crystal & space group & system & theory & remark & result \\
\hline
a 5-atom Au cluster on Ir(111) & - & lowest flat-lying form & r2SCAN+rVV10 & - & shortest Au-Au bond length in the cluster 2.76 angstrom; shortest interatomic distance to Ir in the surface 2.71 angstrom; net Bader charge of the cluster -0.37 e; m$_{s}$ of the cluster (Hirshfeld, net) 0.0 μB; cluster–support adhesion energy, E$_{adh}$ (gas-phase cluster fixed in the adsorbed geometry as reference, positive for binding) 9.48 eV \\
Si(100)-(2×1), with one H on each dimer atom & - & ethanol adsorbed, 1.18 nm² cell & transition-state theory on ωB97M-V//r2SCAN+rVV10 & not checked against measurements & lg(k$_{des}$/s⁻¹), molecular desorption, T = 150 °C 12.0; lg(k$_{des}$/s⁻¹), molecular desorption, T = 250 °C 12.7 \\
nickel & Fm$\bar{3}$m & interstitial N atom, ground-state configuration along the migration path & PBEsol & - & local moment of the impurity atom 0.0 μB; ΔM$_{tot}$ (defective minus pristine cell) -3.2 μB \\
gas-phase reaction RuCl3(NH2)⁻ → RuCl3⁻ + NH2 & - & - & ωB97M-V//ωB97X-D3(BJ) & not checked against measurements; a ground state's spin is unsure & energy change on dissociation at 0 K 2.02 eV \\
Mg and Hf co-doped wurtzite GaN (4.17% and 4.17% of cation sites, respectively) & - & zero pressure, one Ga$_{44}$Mg$_{2}$Hf$_{2}$N$_{48}$ SQS, single-domain state & r2SCAN+rVV10 & this method missed its lab check & 33 component of the piezoelectric strain tensor d 3.6 pm/V; 31 component of the piezoelectric strain tensor d -1.7 pm/V; 15 component of the piezoelectric strain tensor d -3.4 pm/V; d33,f (clamped film, along c) 2.57 pm/V \\
gas-phase reaction SiHCl3 + NH3 → SiHCl2(NH2) + HCl & - & - & transition-state theory on PBE0-D3(BJ) & not checked against measurements; the barrier from the reactants' complex may be much higher & log10(k′/s⁻¹), with k′ the pseudo-first-order rate constant at 100 Pa co-reactant and 200 °C -2.4; log10(k′/s⁻¹), with k′ the pseudo-first-order rate constant at 100 Pa co-reactant and 300 °C -1.5; log10(k′/s⁻¹), with k′ the pseudo-first-order rate constant at 100 Pa co-reactant and 400 °C -0.9 \\
OH-terminated a-InGaZnO$_{4}$ with 1.7 HCl/nm² adsorbed (rearranged structure) & - & removal of one surface atom as ZnCl2(g), 1.16 nm² supercell & HSE06//r2SCAN+rVV10 & not checked against measurements; a rebuilt layer, which a real surface needn't reach; an upper bound; one patch of a glass that a learned potential made & E$_{removal}$ (easiest site found, any ligands from the surface) 3.72 eV \\
a shorted capacitor of wurtzite GaN (0001) between Ir(111) electrodes & - & 8 cation planes thick, fcc Ir strained to fit the film, abrupt single-domain model & r2SCAN+rVV10 & not checked against measurements & E$_{⊥}$ in the film (normal to the film plane, negative if opposing P) 3.1 MV/cm \\